DFT results

DFT-PBEsol gives diffusion of the B interstitial or interstitialcy along the Σ3 (111)[1-10] symmetric tilt grain boundary in diamond-cubic Si (charge 0) (remark: not checked against measurements; a filled level lies in the conduction band, so the defect's own charge may not be the cell's) a defect segregation energy E_seg, referenced to the same defect in bulk silicon (negative if bound) of -0.24 eV.